melt-quenched amorphous 64Al2O3-36Y2O3 (mol%) / r2SCAN with HSE06's shift (remark: a learned potential made the glass) / calculated Tauc gap: 5.73 eV / n at 633 nm: 1.793
melt-quenched amorphous Ge33Te45Se22 / r2SCAN with HSE06's shift (remark: a learned potential made the glass; this method failed a lab check: Tauc gap, between like materials) / calculated Tauc gap: 0.630 eV
melt-quenched amorphous 94.2HfO2-5.8Al2O3 (mol%) / r2SCAN with HSE06's shift (remark: a learned potential made the glass) / calculated Tauc gap: 5.47 eV / n at 633 nm: 2.049
amorphous As35Ge23Se42 / r2SCAN with HSE06's shift (remark: a learned potential made the glass; this method failed a lab check: Tauc gap, between like materials) / calculated Tauc gap: 1.11 eV
melt-quenched amorphous Ge45Se38Te17 / r2SCAN with HSE06's shift (remark: a learned potential made the glass; this method failed a lab check: Tauc gap, between like materials) / calculated Tauc gap: 0.777 eV
melt-quenched amorphous 37.5HfO2-37.5SiO2-15Ta2O5-10Al2O3 (mol%) / r2SCAN with HSE06's shift (remark: a learned potential made the glass) / calculated Tauc gap: 5.29 eV / n at 633 nm: 1.844
melt-quenched amorphous 39.7Ta2O5-41.3ZrO2-19La2O3 (mol%) / r2SCAN with HSE06's shift (remark: a learned potential made the glass) / calculated Tauc gap: 4.83 eV / n at 633 nm: 2.115
melt-quenched amorphous 58Ta2O5-42Nb2O5 (mol%) / r2SCAN with HSE06's shift (remark: a learned potential made the glass) / calculated Tauc gap: 4.37 eV / n at 633 nm: 2.087
melt-quenched amorphous As21Ge21S58 / r2SCAN with HSE06's shift (remark: a learned potential made the glass; this method failed a lab check: Tauc gap, between like materials) / calculated Tauc gap: 2.19 eV
amorphous As48Ga17Se35 / r2SCAN with HSE06's shift (remark: a learned potential made the glass; this method failed a lab check: Tauc gap, between like materials) / calculated Tauc gap: 1.18 eV
melt-quenched amorphous 49.2Ta2O5-17.5Al2O3-23.3SiO2-10TiO2 (mol%) / r2SCAN with HSE06's shift (remark: a learned potential made the glass) / calculated Tauc gap: 4.65 eV / n at 633 nm: 1.976
amorphous Hf73Sc18Si9 oxide / r2SCAN with HSE06's shift (remark: a learned potential made the glass) / calculated Tauc gap: 5.54 eV / n at 633 nm: 2.053
melt-quenched amorphous 68.1HfO2-22SiO2-9.9Al2O3 (mol%) / r2SCAN with HSE06's shift (remark: a learned potential made the glass) / calculated Tauc gap: 5.68 eV / n at 633 nm: 1.916
melt-quenched amorphous Si0.57Al0.31Ca0.12O1.32N0.27 / r2SCAN with HSE06's shift (remark: a learned potential made the glass) / calculated Tauc gap: 5.72 eV / n at 633 nm: 1.642
melt-quenched amorphous 33.3Ta2O5-29.3Al2O3-24.4ZrO2-13SiO2 (mol%) / r2SCAN with HSE06's shift (remark: a learned potential made the glass) / calculated Tauc gap: 5.02 eV / n at 633 nm: 1.941
amorphous Si63Ge26Nb11 oxide / r2SCAN with HSE06's shift (remark: a learned potential made the glass) / calculated Tauc gap: 5.18 eV / n at 633 nm: 1.555
melt-quenched amorphous Si0.91Al0.09O0.878N0.718 / r2SCAN with HSE06's shift (remark: a learned potential made the glass) / calculated Tauc gap: 4.94 eV / n at 633 nm: 1.730
melt-quenched amorphous 35.1GeO2-17In2O3-33.9SnO2-14ZnO (mol%) / r2SCAN with HSE06's shift (remark: a learned potential made the glass) / calculated Tauc gap: 2.55 eV / n at 633 nm: 1.986
melt-quenched amorphous 39.4Al2O3-40.9HfO2-12.1Sc2O3-7.6SiO2 (mol%) / r2SCAN with HSE06's shift (remark: a learned potential made the glass) / calculated Tauc gap: 5.79 eV / n at 633 nm: 1.872
melt-quenched amorphous As25Se44S24Te7 / r2SCAN with HSE06's shift (remark: a learned potential made the glass; this method failed a lab check: Tauc gap, between like materials) / calculated Tauc gap: 1.50 eV
melt-quenched amorphous 68.7SiO2-28.7MgO-2.6Al2O3 (mol%) / r2SCAN with HSE06's shift (remark: a learned potential made the glass) / calculated Tauc gap: 6.36 eV / n at 633 nm: 1.543
melt-quenched amorphous 90.3HfO2-7.2MgO-2.6Nb2O5 (mol%) / r2SCAN with HSE06's shift (remark: a learned potential made the glass) / calculated Tauc gap: 4.86 eV / n at 633 nm: 2.085
melt-quenched amorphous As36Te64 / r2SCAN with HSE06's shift (remark: a learned potential made the glass; this method failed a lab check: Tauc gap, between like materials) / calculated Tauc gap: 0.665 eV
melt-quenched amorphous Si0.68Ca0.32O1.16N0.347 / r2SCAN with HSE06's shift (remark: a learned potential made the glass) / calculated Tauc gap: 5.55 eV / n at 633 nm: 1.690